At the DD-RSH-CAM level, a tantalum interstitial in beta-silicon nitride shows a transition level above valence band (+4/+3) of 0.16 eV, a transition level below conduction band (+4/+3) of 6.75 eV, a transition level above valence band (+3/+2) of 1.24 eV, a transition level below conduction band (+3/+2) of 5.68 eV, a transition level above valence band (+2/+1) of 3.88 eV and a transition level below conduction band (+2/+1) of 3.04 eV. At the DFT-HSE06 level, a (31-42)-oriented surface of Sr3In(BO3)3 (space group #148) (outermost layer SrO (out of Sr3B3O5), subsurface O, O, Sr2B3O4 (out of Sr3B3O5) and 2 O, from the bulk band edges) shows an ionization potential of 6.77 eV. According to r2SCAN+rVV10 with HSE06 band edges, C vacancy in AgC6F5 (space group Cmcm) (site 4c at 0 0.4 0.25) (remark: further charges may be stable) has a zero phonon line (hole capture at charge -1) of 2.11 eV, a relaxation energy (hole capture at charge -1) of 0.29 eV, an emission peak if radiative (hole capture at charge -1) of 1.83 eV and an emission width at 300 K (hole capture at charge -1) of 0.43 eV. According to DD-RSH-CAM, interstitial H in wolframite-type ScNbO4 (space group P2/c) (remark: further charges may be stable) has an emission width at 300 K (hole capture at charge 0) of 0.77 eV. At the DFT-r2SCAN level, the (110) surface of BaSr2Ca (space group Fm-3m) (ending in BaSr2Ca over BaSr2Ca) shows a work function of 2.60 eV. At the r2SCAN with HSE06 band edges level, the lutetium self-interstitial in M'-lutetium tantalate (space group #13) (growth conditions most conducive to defect formation) shows a formation energy with Fermi level in mid gap of 2.37 eV. According to DFT-HSE06, a (10-10)-oriented surface of vanadium monoselenide (space group #194) (outermost layer Se, subsurface 2 V, from the bulk band edges) has an electron affinity of 3.30 eV. At the DFT-r2SCAN level, the neutral carbon vacancy in Zr4Al3C6 (space group #194) (Wyckoff position 2a at (0, 0, 0), C-rich limit) shows a defect formation energy of 1.61 eV.